amorphous Ga-Zn oxide (Ga:Zn = 1:2), Ga atom (with a share of the trapped electrons; neighbours O at 1.90, 1.93, 2.16 and 2.19 Å; nearest metal Zn at 2.78 Å; 1.78 Å from the defect) at an O vacancy with one H 2.4 Å away (charge -1; as H on metal; the missing O was bonded to 1 Ga and 3 Zn; the metals nearest to the vacant site are Zn at 1.6 Å, Ga at 1.8 Å, Zn at 2.0 Å, Zn at 2.5 Å and Zn at 3.5 Å) by r2SCAN (remark: a learned potential made the glass; metals trap two of the electrons, and in HSE06 such forms are almost never as stable as charge +1) => gain of s electrons in the atom's sphere (relative to the same atom without the defect) 0.09
reaction Mo(CH2CHCH2)Cp(CO)2* + O* → Mo(CH2CHCH2)Cp(CO)* + CO2* on Mo(321) precovered with 10.8 O per nm², 1.67 nm² cell by RPBE//rev-vdW-DF2 (remark: an adsorbed state may be short-lived; it may split as it lands; the barrier may be far too high, as the path may not begin at the reactant's lowest pose; the layer rearranges into a higher form than its reference, and a lower one may exist; only an estimate, as no saddle converged) => activation barrier from the separately adsorbed reactants 3.19 eV
gas-phase ligand exchange Ir(cod)Cp + AlCl3 → Ir(cod)Cl + AlCpCl2, cod: 1,5-cyclooctadiene by ωB97X-D3(BJ) => reaction entropy at 298 K and 1 bar 35.7 J/(mol K), zero-point contribution to the reaction enthalpy -0.9 kJ/mol
amorphous SiO2 with one OH group to six Si (modelled as Si36O75H6), reaction Si-OH + CH3OH → Si-OCH3 + H2O of one molecule with one Si-OH bond, at one 1.61 Å bond picked for a low transition state, with the attacked Si bonded to 4 O, and the leaving O to 1 H and 1 Si at an angle of 121° to the bond by r2SCAN+rVV10 (remark: barely checked against measurements; the glass is a bond-switching model; probably about 0.2 eV too low, to judge by coupled cluster on molecules; the highest of 2 saddles; includes a lasting rearrangement of the glass) => transition-state energy (relative to the free gas and the empty glass) 0.60 eV
Nb_6 adsorbed on pristine CoSi2(111) with an outermost Si-Co-Si trilayer, lowest heaped or upright form by r2SCAN+rVV10 => shortest Nb-Nb distance within the cluster 2.57 Å, shortest distance to a surface Si atom 2.45 Å, net Bader charge on the cluster 3.67 e, net Hirshfeld spin moment on the cluster 2.1 μB, adhesion energy against the free cluster frozen in this shape (positive if bound) 23.12 eV
wurtzite AlN in #186, aluminum–nitrogen divacancy, net spin 0 μB at charge +2 and 1 μB at charge +1 by HSE06 (remark: the spin is unsure; may be a broken-symmetry spin state) => transition level above valence band (+2/+1) 1.19 eV, transition level below conduction band (+2/+1) 4.41 eV
amorphous In-Ga-Zn oxide (In:Ga:Zn = 5:1:6), O atom (bonded to 1 In and 2 Zn; to 2 In and 2 Zn without the defect; 3.43 Å from the defect) at an O vacancy with one H 2.6 Å away (charge -1; as H on metal; the missing O was bonded to 2 In and 2 Zn; the metals nearest to the vacant site are In at 1.6 Å, In at 1.9 Å, Zn at 2.6 Å, Zn at 2.7 Å and Zn at 2.9 Å) by r2SCAN (remark: such values missed their lab check; a learned potential made the glass; it may ionize in a larger cell; metals trap two of the electrons, and in HSE06 such forms are almost never as stable as charge +1) => quadrupole coupling C_Q of ¹⁷O 4.11 MHz, field-gradient asymmetry η 0.48
gaseous AgCl(PMe3), name: chloro(trimethylphosphine)silver by G0W0@ωB97X-D3(BJ)//ωB97X-D3(BJ) (remark: not checked against measurements) => binding energy of occupied level 13 (counted from the highest, with levels of like energy grouped) 22.1 eV, binding energy of occupied level 14 (counted from the highest, with levels of like energy grouped) 23.6 eV, binding energy of occupied level 15 (counted from the highest, with levels of like energy grouped) 25.5 eV
Si-N bond breaking by aqueous NH4⁺/HF2⁻ etchant in the Si nitride model cluster Si(OH)3-NHSi(OH)3, 3 further explicit waters, etchant at 1 mol/L, its parts already together, associative path by LC-ωPBE-D3(BJ)/SMD//B3LYP-D4 (remark: this method missed its lab check) => Gibbs energy of the reactant complex relative to the separated reactants (25 °C) 6.8 kJ/mol, Gibbs energy of the first transition state relative to the separated reactants (Si-F forms, 25 °C) 50.3 kJ/mol, Gibbs energy of the first intermediate relative to the separated reactants (adduct, 25 °C) 25.4 kJ/mol, Gibbs energy of the second transition state relative to the separated reactants (H transfer, 25 °C) 40.2 kJ/mol, Gibbs energy of the second intermediate relative to the separated reactants (adduct, 25 °C) -6.5 kJ/mol, Gibbs energy of the third transition state relative to the separated reactants (Si-N breaks, 25 °C) 4.6 kJ/mol
bare Ti(0001), C atom (in CH3O; bonded to 3 H and O) of reacted MeOH (split into CH3O (on Ti) and H (on Ti)), coverage 0.84 per nm² by PBEsol ΔSCF on r2SCAN+rVV10 geometries (remark: not checked against measurements; other products may be lower) => core-level C 1s binding-energy shift (relative to C bonded to 3 H and O in gaseous MeOH, after adding the adsorbate-free surface's work function) -1.65 eV
reaction TaCp2* + H* → Ta(Cp)* + CpH* on Si-terminated TaSi2(10-12) by rev-vdW-DF2 (remark: this method puts whole depositions too far uphill) => reaction energy (each species adsorbed separately) -1.27 eV
Si-Si scission by HF2⁻(aq) (Si model cluster: Si(SiH3)(OH)2-SiH3), 2 further explicit waters, etchant at 1 mol/L, associative path by LC-ωPBE-D3(BJ)/SMD//B3LYP-D4 (remark: this method missed its lab check) => Gibbs energy of the reactant complex relative to the separated reactants (25 °C) 11.5 kJ/mol, Gibbs energy of the first transition state relative to the separated reactants (Si-F forms and 2 H transfers, 25 °C) 49.6 kJ/mol, Gibbs energy of the first intermediate relative to the separated reactants (adduct, 25 °C) 33.3 kJ/mol, Gibbs energy of the second transition state relative to the separated reactants (Si-Si breaks, 25 °C) 74.2 kJ/mol, Gibbs energy of the second intermediate relative to the separated reactants (with the bond broken and a new group on the center, 25 °C) 56.2 kJ/mol, Gibbs energy of the product complex relative to the separated reactants (25 °C) -98.4 kJ/mol
one adsorbed V atom on an Hf(0001) substrate by r2SCAN+rVV10 (remark: this method missed its lab check on barriers; the slab's magnetism may be an artefact) => hopping diffusion barrier in the easiest direction 0.096 eV
trigonal W2C in #162, Li diffusing by the vacancy mechanism, on W's site, paired with a vacancy of W by optB86b-vdW on r2SCAN geometries (remark: not checked against measurements) => solute-vacancy binding energy (positive if they attract) 0.16 eV
SiO2(101) (α-cristobalite, single SiOH: 4.9 nm⁻²), O atom (in C3H9O4Si; bonded to O and Si) of the adsorbed product of the step O-SiHMe(OEt)* + O3 → O-SiH(OEt)(OOOMe)* (earlier: SiHMe(OEt)2 binds at O-H and loses OEt as EtOH), coverage 0.61 per nm² by r2SCAN ΔSCF on r2SCAN+rVV10 geometries (remark: not checked against measurements; the product may have lower forms) => initial-state part of the O 1s shift (relative to O bonded to O in gaseous O3) -1.61 eV
elementary step Ir(CH2CHCH2)2(CH2CHCH)* + * → Ir(CH2CHCH2)2* + CH2CHCH* on Ir(100) by rev-vdW-DF2 => Ir-C distance in the transition state (breaking bond) 2.60 Å, magnitude of the transition state's imaginary frequency (rigid slab) 117 cm-1, net Bader charge on the adsorbate in the transition state -0.25 e, zero-point correction to the forward barrier -0.02 eV
gas-phase ion-pair formation e⁻ + BCl2(OPh) → BCl(OPh)⁺ + Cl⁻ + e⁻ by CCSD(T)//ωB97X-D3(BJ) (remark: not checked against measurements) => thermochemical threshold energy at 0 K 8.17 eV
wurtzite ZnO, Mg-on-Zn substitution adjacent to a Li interstitial defect, charge +1, Cs symmetry, local vibrational mode: the highest of 5 by RPBE at r2SCAN's lattice (remark: its lab check passed, but had no case like this; may lie within the host's longitudinal optical band) => harmonic wavenumber 583 cm-1
a 2-atom Sb cluster on bare ZrN(100), lowest flat-lying form by r2SCAN+rVV10 => shortest Sb-Sb distance within the cluster 2.84 Å, shortest distance to a surface Zr atom 3.00 Å, net Bader charge on the cluster -1.47 e, net Hirshfeld spin moment on the cluster 0.0 μB, adhesion energy against the free cluster frozen in this shape (positive if bound) 4.21 eV
gas-phase dissociative ionization e⁻ + VH(OEt)3 → V(OEt)3⁺ + H + 2 e⁻ by ωB97M-V//ωB97X-D3(BJ) (remark: not checked against measurements) => thermochemical threshold energy at 0 K 8.71 eV
gas-phase conversion of SiCl(CH3)3 to SiCl(CH3)2(OCH2CH3) via protonolysis by CH3CH2OH with release of CH4 by transition-state theory with Eckart tunneling on r2SCAN-D4//ωB97X-D3(BJ) (remark: the same calculation in ωB97M-V missed its lab check on rates) => log10 of the rate constant in cm³ molecule⁻¹ s⁻¹ (100 °C, high-pressure limit) -35.2, log10 of the rate constant in cm³ molecule⁻¹ s⁻¹ (200 °C, high-pressure limit) -31.0, log10 of the rate constant in cm³ molecule⁻¹ s⁻¹ (300 °C, high-pressure limit) -28.2, log10 of the rate constant in cm³ molecule⁻¹ s⁻¹ (400 °C, high-pressure limit) -26.2
distorted cubic TaN(100) without adsorbates, surface Ta atom (bonded to 5 N, and to N of the adsorbate; 0.7 Å below the adsorbate-free surface's top heavy atom) beside intact adsorbed trisilylamine, coverage 0.65 per nm² by PBEsol ΔSCF on r2SCAN+rVV10 geometries (remark: its lab check passed, but had no case like this; the thin slab distorts; the surface is metastable, as it has a lower form; the slab is probably too thin, so it may be 0.4 eV off; at best metastable, as a reacted form is lower; a bond of the surface opens) => core-level Ta 4f7/2 binding-energy shift (relative to the substrate's own line) -0.27 eV
Si(111) with one H bonded to every outermost Si atom, etch step OH(g) → OH (on its neighbour Si and a further Si), with the surface's Si-Si parted (the first reaction of OH• near the Si-Si back bond of (*Si)2Si(OH)2; once the site has reacted with 1 H2O), 1.15 nm² cell by rev-vdW-DF2//r2SCAN+rVV10 (remark: not checked against measurements; its electronic state is in doubt) => reaction energy (from the separated reactants to the product) -2.00 eV
aqueous oxidation of the Ge-Ge bond of GeH3-GeH3 (a cluster model of germanium) by peracetic acid, 3 further explicit waters, etchant at 1 mol/L, one-step oxidation by ωB97M-V/SMD//B3LYP-D4 (remark: this method missed its lab check; the change with temperature is unreliable; B3LYP-D4 and ωB97M-V disagree, so the saddle may be misplaced; probably too high, as this functional overestimates saddles with a long O-O bond; ωB97M-V's barriers for Ge and SiGe are far above those from measured etch rates) => log10 of the Eyring rate per bond in s⁻¹ (80 °C, 1 mol/L of etchant) -11.1